Within PET-OMat-S (machine-learned potential), Ti<sub>3</sub>Fe in Immm, orthorhombic (remark: without LO-TO splitting) is found to have an ω<sub>max</sub>(Γ) of 293 cm⁻¹.

Ba<sub>2</sub>RuZnN in P4/mmm, tetragonal was studied in hybrid DFT (HSE06) (remark: without LO-TO splitting), where its ω<sub>max</sub>(Γ) equals 646 cm⁻¹.

Within AM05, Sc<sub>2</sub>AuCu in Fm-3m, cubic (remark: without LO-TO splitting) is found to have an ω<sub>max</sub>(Γ) of 231 cm⁻¹.

Within DFT-PBEsol, AlSe in Pnnm (remark: without LO-TO splitting) is found to have an ω<sub>max</sub>(Γ) of 430 cm⁻¹.

Within DFT-PBEsol, In<sub>2</sub>AlSb<sub>3</sub> in Cm, monoclinic (remark: without LO-TO splitting) is found to have an ω<sub>max</sub>(Γ) of 224 cm⁻¹.

Within DFT (r2SCAN), Al<sub>7</sub>P<sub>5</sub>Sb<sub>2</sub> in R3m, rhombohedral (remark: without LO-TO splitting) is found to have an ω<sub>max</sub>(Γ) of 472 cm⁻¹.

Sn4SSe2Te in Cmmm was studied in DFT (r2SCAN) (remark: without LO-TO splitting), where its ω<sub>max</sub>(Γ) equals 156 cm⁻¹.

Within DFT-PBEsol, AgAuSe<sub>2</sub> in C2/m, monoclinic (at the lattice parameters of AgAuS<sub>2</sub>) (remark: without LO-TO splitting) is found to have an ω<sub>max</sub>(Γ) of 233 cm⁻¹.

YZrB<sub>4</sub> in P6/mmm, hexagonal was studied in DFT-PBEsol (remark: without LO-TO splitting), where its ω<sub>max</sub>(Γ) equals 746 cm⁻¹.

Within DFT (r2SCAN), BaCuAs<sub>2</sub> in Cmcm, orthorhombic (at the lattice parameters of BaPdAs<sub>2</sub>) (remark: without LO-TO splitting) is found to have an ω<sub>max</sub>(Γ) of 176 cm⁻¹.

Cd<sub>7</sub>SeTe<sub>6</sub> in R3m, rhombohedral was studied in DFT (r2SCAN) (remark: without LO-TO splitting), where its ω<sub>max</sub>(Γ) equals 184 cm⁻¹.

Within hybrid DFT (HSE06), NaAlO<sub>2</sub> in I-42d, tetragonal (remark: without LO-TO splitting) is found to have an ω<sub>max</sub>(Γ) of 810 cm⁻¹.

Within DFT-PBEsol, Ba2LaNbO6 in R-3 (on the lattice of Ba2LaBiO6) (remark: without LO-TO splitting) is found to have an ω<sub>max</sub>(Γ) of 707 cm⁻¹.

TaGaP in P4/nmm, tetragonal (at the lattice parameters of TaSiP) was studied in HSE03 (remark: without LO-TO splitting), where its ω<sub>max</sub>(Γ) equals 369 cm⁻¹.

HfIr2In in P4/mmm was studied in DFT-PBEsol (remark: without LO-TO splitting), where its ω<sub>max</sub>(Γ) equals 196 cm⁻¹.

Within DFT-PBEsol, NaAgAl<sub>2</sub>S<sub>4</sub> in I-4, tetragonal ((001)-plane biaxial strain: +2%) (remark: without LO-TO splitting) is found to have an ω<sub>max</sub>(Γ) of 441 cm⁻¹.